DFT results

PBEsol predicts that LiFeSnPbO6 (space group R3) has a volume of 11 Å³/atom.
PBEsol predicts that Mg substituting for W in Ba3W2O9 (space group R-3c) (1 in 4) has a net spin moment of the cell of 4 μB and a largest spin moment on one atom of 0.674 μB.
PET-OMat-S (machine-learned potential) predicts that Zr4MoGe3 (space group I4/mcm) has a volume of 19 Å³/atom.
MS-PBEl predicts that a manganese dopant on a vanadium site (Mn_V) in C15 TaV2 (1 of 16 replaced) has a density of states within about 0.4 eV of the Fermi level of 1.161 states/eV per atom.
PBEsol gives F substituting for O (site 5 of 5) in NaTePO5 (space group P-1) (1 in 20) a substitution energy of 1.0 eV.
HSE06 predicts that a germanium dopant on an oxygen site (Ge_O) in pyrite IrO2 (1 of 32 replaced) has a substitution energy of 3.6 eV.
LDA gives an arsenic dopant on a titanium site (As_Ti) in Ti2C (space group Fd-3m) (1 of 32 replaced) a density of states within about 0.4 eV of the Fermi level of 0.607 states/eV per atom.
PBEsol gives an oxygen dopant on a nitrogen site (O_N) in Ca2Fe2Ge2N (space group C2/m) (1 of 4 replaced) a substitution energy of -1.5 eV.
HLE17 gives the (100) surface of AuAsO3 (space group C2/m) (7.3 Å film) an electron affinity of 7.2 eV.
HSE06 predicts that LuHf2In5 (space group Cmmm) has a calculated band gap of 0.0 eV.
HSE06 gives Ba3In2O5Se (space group P4/mmm) a lattice constant a of 4.213 Å, a lattice constant c of 11.74 Å, a density of 6.381 g/cm³, a mean distance to the nearest neighbour of 2.418 Å and a mean distance from Se to its 22 nearest neighbours of 3.868 Å.
r2SCAN gives the (101) surface plane of Y4Sc3 (space group I4/mmm) (10.2 Å thin film) a density of states within about 0.2 eV of the Fermi level of 1.629 states/eV per atom.
r2SCAN predicts that Ca3SeC3 (space group P-6m2) has a hole mass (harmonic mean over directions) of 0.675 m_e.
PET-OMat-S (machine-learned potential) predicts that Ba5ZnCd5 (space group Amm2) has a transverse speed of sound in a polycrystal of 1.057 km/s and an elastic Debye temperature of 106.7 K.
r²SCAN+D3(BJ) gives Hf2TaS5Te (space group Cm) a calculated band gap of 0.0 eV.
PBEsol gives a (110) surface slab of VFe2Pt3 (~8 Å thick ({110} of the parent tetragonal lattice), outermost Fe replaced by Mn) (remark: doubtful) a magnetic moment of 1.1 μB/atom.
PET-OMat-S (machine-learned potential) gives Hf4Ni7PdSn4 (space group P-43m) a transverse speed of sound in a polycrystal of 2.009 km/s and an elastic Debye temperature of 268.7 K.
HSE06 gives a tellurium dopant on an iodine site (Te_I) (site 2 of 2) in K2ScTlI6 (space group R3) (1 of 24 replaced) a substitution energy of 2.0 eV.
r²SCAN+D3(BJ)-ATM gives a neutral Sb vacancy (next to 1 Al and 3 In) in In6AlAs4Sb3 (space group R3m) (42-atom cell, from the pure elements) (remark: doubtful: it includes the strain energy of another functional's geometry) a formation energy of 2.5 eV.
PBEsol predicts that an aluminum dopant on a nickel site (Al_Ni) in Mn5Ni (space group P-62m) (25% Al substitution) has a density of states within about 0.4 eV of the Fermi level of 1.214 states/eV per atom.
r2SCAN predicts that Ti3CAsN (space group P-3m1) has a lattice constant a of 3.152 Å and a lattice constant c of 16.63 Å.
HSEsol gives a (100) film of MnCo4Ni4 (about 11 Å thick (on the ordered crystal's own axes)) a work function of 4.0 eV.
PBEsol gives the (100) surface of Pb4GeSe5 (space group I4) (9.5 Å film) an electron affinity of 3.7 eV.
r2SCAN predicts that InAl5N4As2 (space group R3) has a calculated widest gap near the Fermi level of 1.014 eV and a calculated gap between filled and empty levels of 1.014 eV.